According to r2SCAN+SOC, the (100) surface of ZrNi5B2 in Immm (5.1 Å film) has a density of states within about 0.2 eV of the Fermi level of 0.593 states/eV per atom.

According to r2SCAN+SOC, aluminum replacing boron in tetragonal BaPt4B4 in I4/m, #87 (1/12 substitution) (remark: doubtful: it includes the strain energy of another functional's geometry) has a substitution energy of -0.6 eV.

At the r2SCAN+SOC level, rhenium replacing iridium in tetragonal NbIr in P4/mmm, #123 (1/16 substitution) (remark: doubtful: it includes the strain energy of another functional's geometry) shows a substitution energy of 1.7 eV.

According to DFT (r2SCAN), Mg3TiRh4 in P4/mmm has a density of states within about 0.4 eV of the Fermi level of 0.377 states/eV per atom.

According to rVV10, monoclinic WMoSe2Te2 in Cm, #8 has a lowest optical phonon at the zone centre (negative if imaginary) of 78.42 cm⁻¹.

At the HISS level, a (100) film of HfZrMo (about 8 Å thick) shows a work function of 3.2 eV.

According to LAK, orthorhombic TaNb12Sb3 in Pmmm, #47 has a density of states within about 0.4 eV of the Fermi level of 0.678 states/eV per atom.

At the PBEsol+DMFT level, tetragonal CoNi3 (1 1 0) in P4/mmm, #123 (film thickness 3.5 Å) shows a largest lasting moment of a d shell in the paramagnet of 1.611 μB and a largest instantaneous moment of a d shell of 1.858 μB.

At the SOGGA level, sodium replacing hafnium in tetragonal Hf2ZrIr9 in P4/mmm, #123 (1/4 substitution) shows a substitution energy of 6.0 eV.

At the DFT-PBEsol level, orthorhombic InGaSb2 (1 1 0) in Pmc21, #26 (film thickness 3.9 Å) shows a surface energy of 0.4 J/m².

At the MACE-MPA-0 (machine-learned potential) level, Ba6In4O10TeSe in I4/mmm shows a formation energy of -2.1 eV per atom.

At the hybrid DFT (HSE06) level, tetragonal MgTaN2 (1 0 1) in I41/amd, #141 (film thickness 7.7 Å) (remark: doubtful: it includes the strain energy of another functional's geometry) shows a surface energy of 2.3 J/m².

According to DFT-PBEsol, the neutral sulfur vacancy (next to 1 Cd, 2 Hg and 1 Zn) in triclinic Cd2HgZnS4 in P1, #1 (32 atoms per supercell) has a computed widest gap near the Fermi level of 1.453 eV and a computed gap between filled and empty levels of 1.453 eV.

According to DFT (r2SCAN), tungsten replacing titanium (site 3 of 3) in orthorhombic Ti5Pd in Cmmm, #65 (10% W substitution) has a density of states within about 0.4 eV of the Fermi level of 1.098 states/eV per atom.

According to hybrid DFT (HSE06), tetragonal Ti4WCo3 (1 1 0) in P4/mmm, #123 (film thickness 6.4 Å) (remark: doubtful: it includes the strain energy of another functional's geometry) has a surface energy of 2.3 J/m².

According to PET-OMat-S (machine-learned potential), the neutral germanium vacancy (6-fold site) in hexagonal Ni6HfGe4 in P-6m2, #187 (33-site supercell, all Δμ = 0 relative to the elemental phases) has a formation energy of 1.9 eV.

At the DFT-PBEsol level, monoclinic Cs2Ge3Te5 (0 1 0) in C2/m, #12 (film thickness 4.3 Å) shows a surface energy of 0.2 J/m².

At the HISS level, a 2D form of Bi2Sb2S3Se3 (remark: doubtful) shows an ionization energy of 6.0 eV.

At the DFT (r2SCAN) level, monoclinic Mg5Se2S2Te in Cm, #8 shows a formation energy of -1.4 eV per atom.

At the DFT-PBEsol level, orthorhombic HfW2RuO8 in Cmm2, #35 shows a lowest optical phonon at the zone centre (negative if imaginary) of 119.9 cm⁻¹.

At the DFT (r2SCAN) level, arsenic replacing silicon (9-fold site) in orthorhombic Nb5Si3 in Fmmm, #69 (1/12 substitution) shows a lattice constant a of 9.338 Å, a lattice constant b of 9.322 Å, a lattice constant c of 11.88 Å, a mean distance from the doped site to its 9 nearest neighbours of 2.621 Å and a change in volume per atom of 0.298 %.

According to HISS, orthorhombic In3NP2 (1 1 0) in Cmc21, #36 (film thickness 3.8 Å) has a computed band gap of 3.2 eV.

According to r2SCAN+D4, the neutral lithium interstitial in rhombohedral Ga5Al2P7 in R3m, #160 (42 atoms per supercell) (remark: doubtful) has a net spin moment of the cell of 0.000 μB and a largest spin moment on one atom of 0.000 μB.

According to v2-sregTM, tetragonal Hf8B3C5 in I4/mmm, #139 has a density of states within about 0.4 eV of the Fermi level of 0.325 states/eV per atom.